compound  symmetry  system  functional  remark  result
monoclinic HfO2  P21/c  In on Hf's site next to a vacancy of O, in its lowest form at each charge  DD-r2SCAN  not checked against measurements  relaxation volume (charge +2, Fermi level at the valence band top) 2.2 Å³; relaxation volume (charge +2, Fermi level at the conduction band bottom) 4.7 Å³
Si–Si bond cleavage by aqueous NH2O⁻ at the (100)-like SiF2-Si edge site of the H-terminated Si10 cage cluster  -  microsolvated by 3 extra waters, 1 mol/L etchant, associative route  ωB97M-V/SMD//B3LYP-D4  this method missed its lab check; the change with temperature is unreliable  Gibbs energy barrier at 80 °C (largest rise from the reactants or any minimum reached first) 35.1 kJ/mol; log10 of the Eyring rate per bond in s⁻¹ (80 °C, 1 mol/L of etchant) 7.7